Computed values

When AlGaN2 (R-3m) is calculated with PBE+D3(BJ), the calculated lowest direct band-gap energy E_dir is 2.732 eV. When Mg3O4Zn (P4/mmm) (-2.4% equibiaxial strain in (001), other strain components zero) is calculated with DFT-PBE, the calculated lowest direct band-gap energy E_dir is 3.965 eV. We ran PBE+D2 on zincblende zinc monosulfide (F-43m) (biaxially strained by +2% in the (001) plane) and found that its calculated lowest direct band-gap energy E_dir is 2.059 eV. Measurements on unstrained ZnS (β, F-43m) find a band gap of 3.6 eV (0 K). When InN2Sc (P-4m2) (biaxially strained by -0.5% in the (001) plane) is calculated with DFT-PBEsol, the calculated lowest direct band-gap energy E_dir is 1.925 eV.